First-principles data

formula, symmetry, system, functional, remark, result
the gas-phase ion-pair formation e⁻ + MoH(CO)3 → Mo(CO)3⁺ + H⁻ + e⁻, -, -, r2SCAN-D4//ωB97X-D3(BJ), not checked against measurements, thermochemical onset at 0 K 9.24 eV
a free-standing (01-11) film of 2 cation layers cut from hexagonal (P-3m1) La2O3, -, "indexed on a 3.9 × 3.9 × 6.1 Å cell, bare", one-shot HSE06 on r2SCAN+rVV10 orbitals and geometries, not checked against measurements; the k-mesh can miss a band edge, "electron affinity E_vac − EC (bulk EC, avg. of both faces) 0.43 eV"
reaction MoCp2Cl2* + Al* → MoCp2Cl* + AlCl* on Mo(110), -, -, r2SCAN+rVV10//rev-vdW-DF2, this method puts whole depositions too far uphill, reaction energy at infinite separation of the adsorbed species -3.11 eV
gas-phase reaction HfCp2Cl2 + SiH3OH → Hf(OSiH3)Cp2Cl + HCl, -, "second reactant: a molecular model of a lone silanol, in its smallest model; surface modeled: silica", transition-state theory with Eckart tunneling on r2SCAN-D4//ωB97X-D3(BJ), not checked against measurements, log₁₀[k∞(100 °C)/(cm³ molec⁻¹ s⁻¹)] -15.6; log₁₀[k∞(200 °C)/(cm³ molec⁻¹ s⁻¹)] -15.5; log₁₀[k∞(300 °C)/(cm³ molec⁻¹ s⁻¹)] -15.4; log₁₀[k∞(400 °C)/(cm³ molec⁻¹ s⁻¹)] -15.3
cubic BAs, F-43m, "Sb on As's site, neutral", r2SCAN, -, distance of the antimony atom from its nominal lattice position 0.00 Å
a Si dangling bond (backed by two N and one O) near the interface of Si4O5N2 on Si(001), -, "1.9 Å into the amorphous Si4O5N2 from interface 1, total charge 0, reaction: Si• + HF → Si-F + H", HISS, "one path at one site in one model; the bonds that change differ from those named; the released atom ends up bonded, not free; may include a change elsewhere in the stack; not checked against measurements", energy of the reaction-path starting point relative to the neutral dangling bond and HF at infinite separation -0.28 eV; transition-state energy relative to the isolated neutral dangling bond and gas-phase HF 0.89 eV; energy of the separated products relative to the separated reactants -0.89 eV
"amorphous mixed oxide of indium, gallium and zinc in the atomic proportions 1:3:2", -, "O atom (bonded to 2 Ga and 1 Zn at 1.84 to 1.97 Å) (the lower in coupling of 2 such), defect-free quenched configuration #3", LAK on r2SCAN geometries, such values missed their lab check; a learned potential made the glass, electric quadrupole coupling constant C_Q of the O-17 nucleus 4.13 MHz
ZrO2 (Pca2₁) doped with Si at 6.25% of the cation sublattice, -, "biaxially strained (0%) (111) film, single Zr30Si2O64 SQS, coherent polarization reversal, O-crossing path through Pbcm (cation planes traversed)", LDA, not checked against measurements, "ferroelectric switching barrier 165.3 meV per formula unit; energy offset of the reversed-polarization state from the starting state, without dopant migration 0.3 meV per formula unit; spontaneous polarization Ps (half the switched charge along c) 78.4 μC/cm²"
gas-phase fragmentation of SiCl2I⁺ to Cl⁺ and neutral SiClI, -, -, ωB97M-V//ωB97X-D3(BJ), not checked against measurements, E_diss at 0 K 8.25 eV
an isolated pair of neutral Na and As atoms, -, "lowest electronic state found, classical scattering by the repulsive part of the potential, Na striking As at rest, by laboratory energy", scalar-relativistic r2SCAN, not checked against measurements, Sn at 131 eV 136 eV Å²; Sn at 392 eV 242 eV Å²; Sn at 1307 eV 393 eV Å²; Sn at 3921 eV 536 eV Å²
wurtzite GaN, P63mc, Si on N's site, HSE06, an unsure finite-size correction; the host's gap may be too narrow; not checked against measurements, charge-state transition level (+5/+3) referenced to the VBM 0.73 eV; charge-state transition level (+5/+3) under the CBM 2.48 eV
Cl_O in amorphous Ga-Zn oxide (Ga:Zn = 5:1), -, "at an O site with original Ga–O bond lengths of 1.84, 1.92 and 1.96 Å", r2SCAN, a learned potential made the glass; not checked against measurements; one site in one model, "energy change on filling the oxygen vacancy from ½Cl2 (charge 0 before and +1 after, Fermi level at the conduction band edge, negative if favourable) -1.88 eV; energy change on filling the oxygen vacancy from ½Cl2 (charge +2 before and +1 after, Fermi level at the conduction band edge, negative if favourable) -1.68 eV"